Calculated properties

* Ba2Sr2P2O [#139], +1% biaxial strain parallel to (001): HSE06 hybrid DFT theoretical smallest direct gap 1.282 eV, energy relative to the unstrained cell 2.021 meV/atom, mean in-plane stress, positive in tension 1.119 GPa
* CsCoO2 [#129]: HISS (remark: not the ground state) volume 17.7 Å³/atom
* MgZn2SSeTe [#1]: GGA-PBEsol volume 24.2 Å³/atom
* YWO4 [#65]: PET-OMAD-S (machine-learned potential) volume 12.9 Å³/atom
* Y3Zn2Al [#123]: GAM energy of formation -0.28 eV/atom
* Ga2AlIn2Sb5 [#160]: HSE06 hybrid DFT volume 31.4 Å³/atom
* Au2Al2SSe3 [C2]: PET-OMAD-S+D3(BJ) (machine-learned potential) shear modulus (Hill average) 19.93 GPa, Young's modulus (Hill average) 53.15 GPa, Poisson's ratio (Hill average) 0.334, longitudinal speed of sound in a polycrystal 3.368 km/s, transverse speed of sound in a polycrystal 1.682 km/s, elastic Debye temperature 203.2 K
* ScGeSe3 [#148]: rVV10 bulk modulus 33 GPa
* MgAs2O6 [C2/m]: r2SCAN meta-GGA theoretical band gap 3.27 eV
* VTa3Nb2C6 [#156]: r2SCAN meta-GGA density of states within about 0.4 eV of the Fermi level 0.359 states/eV per atom
* W2Mo3C5 [P-6m2]: MACE-MPA-0 (machine-learned potential) volume 10.3 Å³/atom
* PbCdSn2Se4 [#47]: r2SCAN meta-GGA energy of formation -0.53 eV/atom